DFT results

ZnRh2SnO6 (space group R3)
functional: r²SCAN+rVV10
density: 7.41 g/cm³
energy above competing phases: 85 meV/atom
cohesive energy: 4.71 eV/atom

NbMoO2 (space group Pm)
functional: r²SCAN
density: 7.25 g/cm³
energy above competing phases: 143 meV/atom
cohesive energy: 6.39 eV/atom
states at Fermi level: 0.40 per eV per atom

CrTaTi (space group P4_122, no. 91)
functional: r²SCAN
density: 9.88 g/cm³
energy above competing phases: 66 meV/atom
cohesive energy: 5.31 eV/atom
states at Fermi level: 0.71 per eV per atom

Mg3O5Zn2 (space group Immm, no. 71)
functional: r²SCAN
density: 4.97 g/cm³
energy above competing phases: 37 meV/atom
cohesive energy: 4.63 eV/atom

Al2Ge3N4 (space group R-3m, no. 166)
functional: r²SCAN
density: 4.97 g/cm³
energy above competing phases: 303 meV/atom
cohesive energy: 4.71 eV/atom
states at Fermi level: 0.14 per eV per atom

BaHfO6W (space group P-1, no. 2)
functional: r²SCAN
density: 7.32 g/cm³
energy above competing phases: 68 meV/atom
cohesive energy: 6.83 eV/atom

CrB-type VB (space group Cmcm)
functional: r²SCAN
density: 5.72 g/cm³
energy above competing phases: -56 meV/atom
cohesive energy: 6.35 eV/atom
states at Fermi level: 0.28 per eV per atom
experiment: density 5.6 g/cm³ (orthorhombic, theoretical density)

Bi2O6ZnZr (space group P2_1, no. 4)
functional: r²SCAN+rVV10
density: 7.99 g/cm³
energy above competing phases: 79 meV/atom
cohesive energy: 5.05 eV/atom

rhombohedral lanthanum aluminate
functional: r²SCAN
density: 6.51 g/cm³
energy above competing phases: -69 meV/atom
cohesive energy: 6.83 eV/atom
experiment: density 6.51 g/cm³ (pseudocubic perovskite, single crystal, 298 K)

Sn2SiO6 (space group P21)
functional: r²SCAN+rVV10
density: 5.66 g/cm³
energy above competing phases: 52 meV/atom
cohesive energy: 5.47 eV/atom

GaO4V2 (space group I4_1md, no. 109)
functional: r²SCAN+U
density: 5.33 g/cm³
energy above competing phases: -48 meV/atom

CoCuFeNiO4 (space group P2_1/c, no. 14)
functional: r²SCAN+U
density: 5.99 g/cm³
energy above competing phases: 29 meV/atom